| crystal | space group | theory | density [g/cm³] | energy above competing phases [meV/atom] | cohesive energy [eV/atom] | states at Fermi level [per eV per atom] |
|---|---|---|---|---|---|---|
| Li2AgAl2 | R-3m | r2SCAN meta-GGA | 3.84 | -13 | 2.87 | 0.17 |
| SrPt6As2 | Pa-3 | r2SCAN meta-GGA | 14.16 | 51 | 5.17 | 0.33 |
| HfMoMn | Imma, #74 | r2SCAN meta-GGA | 11.06 | 44 | 5.21 | 0.61 |
| Hg4Te2SeS | I-42m, #121 | r2SCAN+rVV10 | 7.85 | 37 | 1.89 | 0.01 |